First-principles data

Si(001)–SiO2 interface, O atom (bonded to 2 Si at 1.62 to 1.65 Å with an angle of 137°; 2.3 Å from the defect's centre; 1.9 Å into the amorphous SiO2 from the interface) at a Si dangling bond (backed by three O) with added Br (charge 0; 2.9 Å into the amorphous SiO2 from the interface) in a stack by hybrid DFT (HSE06) (remark: one small model of the interface) => ground-state intrinsic atomic orbital charge q_IAO of O -0.91 e
film of Hf0.5Zr0.5O2 on SiO2-covered Si(001), O atom (bonded to 3 Zr at 2.02 to 2.45 Å and 1 Hf at 2.22 Å; 2.3 Å from the defect's centre; 2.7 Å into the amorphous Hf0.5Zr0.5O2 from the SiO2/Hf0.5Zr0.5O2 interface nearest the channel's lower face) at an O vacancy (charge +2; 0.9 Å into the amorphous Hf0.5Zr0.5O2 from the SiO2/Hf0.5Zr0.5O2 interface nearest the channel's lower face) in a stack by hybrid DFT (HSE06) (remark: one small model of the interface; includes a wider rearrangement of the stack; atoms move off their sites) => ground-state intrinsic atomic orbital charge q_IAO of O -0.81 e
m-HfO2(001)/a-SiO2 heterostructure, O atom (bonded to 1 H at 0.96 Å, 1 Si at 1.69 Å and 1 Hf at 2.40 Å; bonded to the added H; 1.0 Å into the amorphous SiO2 from the interface) at an O vacancy with added 2 H (charge +4; 0.5 Å into the amorphous SiO2 from the interface) in a stack by hybrid DFT (HSE06) (remark: one small model of the interface; atoms move off their sites; the passivant doesn't stay bonded at the defect) => ground-state intrinsic atomic orbital charge q_IAO of O -0.80 e
amorphous Al2O3 on β-Ga2O3(-201), O atom (bonded to 2 Al at 1.83 to 1.85 Å and 1 Ga at 2.02 Å; 4.4 Å from the defect's centre; 1.0 Å into the amorphous Al2O3 from the interface) at an O vacancy (charge +2; 0.8 Å into the β-Ga2O3 from the interface) in a stack by hybrid DFT (HSE06) (remark: one small model of the interface; the glass has partly ordered; includes a wider rearrangement of the stack) => ground-state intrinsic atomic orbital charge q_IAO of O -0.86 e
Al2O3/As-terminated GaAs(001), O atom (bonded to 3 Al at 1.75 to 1.85 Å; 3.1 Å from the defect's centre; 1.9 Å into the amorphous Al2O3 from the interface) at an As dangling bond (backed by two Ga and one As) (charge -1; 0.7 Å into the GaAs from the interface) in a stack by hybrid DFT (HSE06) (remark: one small model of the interface) => ground-state intrinsic atomic orbital charge q_IAO of O -0.88 e
Si(001)–Al2O3 interface, O atom (bonded to 3 Al at 1.72 to 2.02 Å; 2.4 Å from the defect's centre; 2.3 Å into the amorphous Al2O3 from the interface) at an O vacancy (charge 0; 3.8 Å into the amorphous Al2O3 from the interface) in a stack by hybrid DFT (HSE06) (remark: one small model of the interface; includes a wider rearrangement of the stack) => ground-state intrinsic atomic orbital charge q_IAO of O -0.91 e
amorphous HfO2 on monolayer WSe2, O atom (bonded to 3 Hf at 2.09 to 2.19 Å; 3.1 Å from the defect's centre; 4.6 Å into the amorphous HfO2 from the interface) at an O vacancy (charge +2; 6.4 Å into the amorphous HfO2 from the interface) in a stack by HSE06 on HSE06+D3(BJ) geometries (remark: one small model of the interface; includes a wider rearrangement of the stack; an unsure alignment; atoms move off their sites; the defect has rebonded away from its first site) => ground-state intrinsic atomic orbital charge q_IAO of O -0.82 e
amorphous Al2O3 on an amorphous InGa3Zn2O8 substrate, O atom (bonded to 3 Al at 1.79 to 1.97 Å; 3.6 Å from the defect's centre; 2.5 Å into the amorphous Al2O3 from the interface) at an O vacancy with added 2 H (charge +2; 0.1 Å into the amorphous Al2O3 from the interface) in a stack by hybrid DFT (HSE06) (remark: one small model of the interface; includes a wider rearrangement of the stack) => ground-state intrinsic atomic orbital charge q_IAO of O -0.89 e